## copper manganese gallium selenide (Cu2MnGaSe4) in #82, -0.5% uniaxial deformation along [001]
DFT (PBEsol) results
DOS near EF (about ±0.2 eV): 0.317 states/eV per atom
spin polarisation in the vicinity of the Fermi level: 99.90 %
largest local magnetic moment (spin contribution): 3.814 μ_B
energy relative to the unstrained structure: 0.078 meV per atom
uniaxial tensile stress (negative in compression): -0.181 GPa

## ordered Hf0.8Ti0.2C in #71, (100)-plane biaxial strain: +1.6%
DFT-LDA results
DOS near EF (about ±0.2 eV): 0.152 states/eV per atom

## ordered Zr0.4Ti0.6N in #139, (001)-plane biaxial strain: -1.5%
r2SCAN meta-GGA results
DOS near EF (about ±0.2 eV): 0.382 states/eV per atom

## Cr2Fe2C in P4/mmm
LAK results
remark: doubtful: the average over energy may be far from the value at the Fermi level itself, and can even change the other way
DOS near EF (about ±0.2 eV): 0.805 states/eV per atom

## B2 ruthenium aluminide, +1.2% uniaxial deformation along [001]
LDA+SOC results
DOS near EF (about ±0.2 eV): 0.798 states/eV per atom
mean magnitude of the group velocity on the Fermi surface: 5.422 10⁵ m/s

## NaCl-type scandium phosphide
DFT (PBEsol) results
DOS near EF (about ±0.2 eV): 0.133 states/eV per atom
modulus of rigidity (Hill average): 66.67 GPa
aggregate Young's modulus Y (VRH): 165.1 GPa
single-crystal elastic constant C11: 244.1 GPa
single-crystal elastic constant C12: 35.40 GPa
single-crystal elastic constant C44: 49.01 GPa

## δ-tantalum mononitride in #225
DFT (PBEsol) results
remark: doubtful
DOS near EF (about ±0.2 eV): 0.377 states/eV per atom

## intermetallic TiMo7 in #229
DFT (PBE) results
DOS near EF (about ±0.2 eV): 0.551 states/eV per atom

## tin titanium carbide (SnTiC2) in #166, (0001) biaxial strain, ε∥ = -3.6%, ε⊥ = 0
revPBE results
DOS near EF (about ±0.2 eV): 0.223 states/eV per atom
mean magnitude of the group velocity on the Fermi surface: 5.269 10⁵ m/s
energy relative to the unstrained structure: 52.07 meV per atom
mean in-plane stress σ∥ (positive = tensile): -20.64 GPa

## BAs (boron arsenide) in #194
DFT (PBEsol) results
DOS near EF (about ±0.2 eV): 0.310 states/eV per atom
mean magnitude of the group velocity on the Fermi surface: 11.33 10⁵ m/s
energy difference ΔE with respect to the zincblende phase: 943.0 meV per atom

## intermetallic RuNiAl2 in #123, -0.8% uniaxial deformation along [001]
DFT (PBE) results
DOS near EF (about ±0.2 eV): 0.352 states/eV per atom
mean magnitude of the group velocity on the Fermi surface: 5.302 10⁵ m/s
energy relative to the unstrained structure: 0.689 meV per atom
uniaxial tensile stress (negative in compression): -2.091 GPa

## B1 Cu1 Se2 in #156
r2SCAN meta-GGA results
DOS near EF (about ±0.2 eV): 0.211 states/eV per atom
mean magnitude of the group velocity on the Fermi surface: 3.368 10⁵ m/s

## LiTi3O4 in Cmmm
PBE+U results
DOS near EF (about ±0.2 eV): 0.370 states/eV per atom

## iron cobalt magnesium carbide (Fe3Co3Mg2C2) in #99, using the Fe3Co3Zn2C2 cell parameters
DFT (PBEsol) results
DOS near EF (about ±0.2 eV): 0.709 states/eV per atom
spin polarisation in the vicinity of the Fermi level: -61.44 %
largest local magnetic moment (spin contribution): 1.347 μ_B

## lanthanum zirconium indium carbide (La3Zr3In2C2) in #115, using the Sr3Zr3In2C2 cell parameters
revTPSS results
DOS near EF (about ±0.2 eV): 0.564 states/eV per atom

## Br3 Cl3 Cu2 Rb2 in #8
DFT (PBE) results
DOS near EF (about ±0.2 eV): 0.673 states/eV per atom

## ordered PtGe0.5Si0.5 in #31, (010) biaxial strain, ε∥ = +1%, ε⊥ = 0
DFT (PBEsol) results
DOS near EF (about ±0.2 eV): 0.256 states/eV per atom

## TaNb in Cmmm
DFT (PBEsol) results
DOS near EF (about ±0.2 eV): 1.383 states/eV per atom
mean magnitude of the group velocity on the Fermi surface: 5.442 10⁵ m/s
modulus of rigidity (Hill average): 52.81 GPa
aggregate Young's modulus Y (VRH): 145.2 GPa
Poisson's ratio (Voigt–Reuss–Hill average): 0.375
polycrystalline P-wave velocity: 4.528 km s⁻¹

## Sn2SSe3 in P3m1
DFT (PBE) results
DOS near EF (about ±0.2 eV): 0.404 states/eV per atom

## intermetallic Pd3Au3Sn2 in #25, (001)-plane biaxial strain: -2.4%
r2SCAN meta-GGA results
DOS near EF (about ±0.2 eV): 0.392 states/eV per atom
energy relative to the unstrained structure: 5.464 meV per atom
mean in-plane stress σ∥ (positive = tensile): -1.815 GPa

## titanium molybdenum silicide (Ti3MoSi4) in #6, +2% uniaxial deformation along [010]
DFT (PBEsol) results
DOS near EF (about ±0.2 eV): 0.668 states/eV per atom

## WS3 (tungsten trisulphide) in #221
DFT (PBE) results
DOS near EF (about ±0.2 eV): 0.648 states/eV per atom
mean magnitude of the group velocity on the Fermi surface: 5.172 10⁵ m/s
modulus of rigidity (Hill average): 41.54 GPa
aggregate Young's modulus Y (VRH): 108.9 GPa
single-crystal elastic constant C11: 216.9 GPa
single-crystal elastic constant C12: 35.36 GPa

## intermetallic WAg in #65
TPSS results
remark: doubtful: it relaxed to a cell whose proportions differ from the given one's by over 8%
DOS near EF (about ±0.2 eV): 0.708 states/eV per atom
mean magnitude of the group velocity on the Fermi surface: 5.432 10⁵ m/s

## ZrPtNi2Si4 in Pm
DFT-LDA results
DOS near EF (about ±0.2 eV): 0.383 states/eV per atom